- amorphous Ga-Zn oxide (Ga:Zn = 1:1), Ga atom (bonded to 4 O; 3.17 Å from the defect) at an O vacancy (charge +2; the missing O was bonded to 1 Ga and 2 Zn; nearest metals Ga at 1.8 Å, Zn at 2.1 Å, Zn at 2.2 Å, Ga at 3.2 Å and Zn at 3.5 Å): HSE06 on r2SCAN geometries (remark: such values missed their lab check; a learned potential made the glass) ⁷¹Ga quadrupole coupling constant (C_Q) 32.3 MHz
- a-InGaZnO₄ (cooling rate 270 K/ps), Ga atom (bonded to 5 O; 3.37 Å from the defect) at an O vacancy (charge 0; the missing O was bonded to 2 In and 1 Ga; nearest metals In at 1.7 Å, In at 2.1 Å, Ga at 2.4 Å, Ga at 3.1 Å and Ga at 3.4 Å): HSE06 on r2SCAN geometries (remark: such values missed their lab check; a learned potential made the glass; the structure isn't a minimum in HSE06) ⁷¹Ga quadrupole coupling constant (C_Q) 12.8 MHz